DFT results

Al2B4N5P in Cm, +1.6% biaxial strain in the (001) plane, other dimensions held; rev-vdW-DF2; mean NN distance: 1.587 Å; minimum first-shell distance around P: 1.860 Å; longest P–X distance (X = first-shell neighbor): 1.996 Å